Within HSE06, BeSiAs2 [Pmc21] is found to have a calculated direct gap E<sub>g</sub>^dir of 1.53 eV, a bandgap calculated with spin–orbit coupling (SOC) of 1.10 eV, a mass per unit volume of 4.12 g/cm^3 and an E<sub>hull</sub> (compound itself excluded from the hull) of 15 meV atom⁻¹.